{"compound": "F-terminated amorphous HfO2 (6.7 F nm⁻²)", "system": "reaction [C4H9S]* + Ru(tmm)(CO)3 → [C4H9S]Ru(tmm)(CO)2* + CO (Ru(tmm)(CO)3 = tricarbonyl(trimethylenemethane)ruthenium) at a full inhibitor layer of butanethiol (bound by BuSH + F* → C4H9S* + HF; 4.2 per nm²), 1.19 nm² supercell", "method": "HSE06-D3(BJ)//r²SCAN+rVV10", "remark": "not checked against measurements; one patch of a glass that a learned potential made; the slab has a lower form", "final-state energy with products adsorbed, relative to reactants at infinite separation [eV]": 1.22, "energy of the separated products relative to the separated reactants [eV]": 1.40}
{"compound": "TiN(100) (clean surface)", "system": "reaction [C8H17O3P]H* + MoO2Cl2 → [C8H17O3P]MoOCl2(OH)* at a full inhibitor layer of octylphosphonic acid (bound by OctPO3H2 → PC8H18O3* + ½ H2; 5.0 per nm²), 1.78 nm² supercell", "method": "optB88-vdW//r²SCAN+rVV10", "remark": "not checked against measurements", "final-state energy with products adsorbed, relative to reactants at infinite separation [eV]": -1.45}
{"compound": "clean ruthenium (0001) surface", "system": "reaction Ru(tmm)(CO)3 → C7H5O3Ru* + H* (by C-H scission; Ru(tmm)(CO)3 = tricarbonyl(trimethylenemethane)ruthenium) at a full inhibitor layer of benzenethiol (bound by PhSH → C6H5S* + ½ H2; 1.9 per nm²), 1.57 nm² supercell", "method": "r²SCAN+rVV10", "remark": "not checked against measurements; the inhibitors move aside, over an unknown barrier", "final-state energy with products adsorbed, relative to reactants at infinite separation [eV]": -0.35}
{"compound": "amorphous SiO2 with 4.1 OH per 100 Å² of surface", "system": "reaction O-H* + Ru(EtCp)2 → O-Ru(EtCp)* + EtCpH (Ru(EtCp)2 = bis(ethylcyclopentadienyl)ruthenium) at a full inhibitor layer of octylphosphonic acid (bound by OctPO3H2 + OH* → PC8H18O3* + H2O; 4.1 per nm²), less one molecule per cell,, 1.45 nm² supercell", "method": "rev-vdW-DF2//r²SCAN+rVV10", "remark": "not checked against measurements; one patch of a glass that a learned potential made; the reference layer relaxed to a lower form; the slab has a lower form", "final-state energy with products adsorbed, relative to reactants at infinite separation [eV]": 1.66}
{"compound": "clean molybdenum (110) surface", "system": "reaction 2 SiC4H11O3* → Si2C4H13O6* + C4H9* at a full inhibitor layer of butyltrihydroxysilane (bound by Si(nBu)(OH)3 → SiC4H11O3* + ½ H2; 5.2 per nm²), 1.54 nm² supercell", "method": "rev-vdW-DF2//r²SCAN+rVV10", "remark": "r2SCAN+rVV10 missed its lab check on layers' densities and losses; the products may lie far above their lowest places", "reaction energy to the adsorbed products [eV]": 2.01}
{"compound": "β-Si3N4(0001) with 6.0 Si-H and 6.0 NH per nm²", "system": "reaction MoF6 → MoF5* + F* (opening one of the surface's Si-N bonds), 1.50 nm² cell", "method": "HSE06-D3(BJ)//r²SCAN+rVV10", "remark": "not checked against measurements", "final-state energy with products adsorbed, relative to reactants at infinite separation [eV]": 0.14}
{"compound": "clean tungsten (110) surface", "system": "reaction Mo(CO)6 → Mo(CO)5* + CO* at a full inhibitor layer of aniline (bound by aniline → C6H6N* + ½ H2; 2.7 per nm²), 1.48 nm² supercell", "method": "optB88-vdW//r²SCAN+rVV10", "remark": "not checked against measurements", "final-state energy with products adsorbed, relative to reactants at infinite separation [eV]": -1.83}
{"compound": "amorphous Al2O3 with 7.2 OH per 100 Å² of surface", "system": "reaction C8H11O3Si* + H2 → C8H12O3Si + H* at a full inhibitor layer of trimethoxy(phenyl)silane (bound by SiPh(OMe)3 + H* → SiC8H11O2* + CH4O; 1.8 per nm²), 1.11 nm² supercell", "method": "rev-vdW-DF2//r²SCAN+rVV10", "remark": "r2SCAN+rVV10 missed its lab check on layers' densities and losses; one patch of a glass that a learned potential made; other bonds change too; the slab has a lower form", "final-state energy with products adsorbed, relative to reactants at infinite separation [eV]": 1.28, "energy of the separated products relative to the separated reactants [eV]": 2.89, "reaction energy for desorption of the gaseous product [eV]": 1.61}
{"compound": "Cu2O(100) surface bearing 5.6 bridging OH groups per nm², representing the native oxide of copper", "system": "reaction O-H* + HfCl4 → O-HfCl3* + HCl at a full inhibitor layer of 3-hexyne (bound by hexyne + H* → C6H11*; 2.8 per nm²), 1.43 nm² supercell", "method": "optB88-vdW//r²SCAN+rVV10", "remark": "not checked against measurements", "energy of the separated products relative to the separated reactants [eV]": -0.57}
{"compound": "clean copper (111) surface", "system": "reaction HfCp2Me2 → Hf(C5H5)2Me* + Me* (HfCp2Me2 = bis(cyclopentadienyl)dimethylhafnium) at a full inhibitor layer of acetic acid (bound by AcOH → C2H3O2* + ½ H2; 6.7 per nm²), less one molecule per cell,, 1.48 nm² supercell", "method": "optB88-vdW//r²SCAN+rVV10", "remark": "not checked against measurements; the inhibitors move aside, over an unknown barrier", "final-state energy with products adsorbed, relative to reactants at infinite separation [eV]": 0.63}